At the r2SCAN on HSE06 geometries level, S on N's site next to a vacancy of N in wurtzite AlN (P63mc) (charge -1, spin 1/2, about C1 symmetry, nucleus: N with 4 Al at 1.86 to 1.97 Å, 4.7 Å from the atom with the most spin) shows an e²Qq/h (¹⁴N) of -0.45 MHz and a local spin population from Voronoi analysis of 0.042 electrons.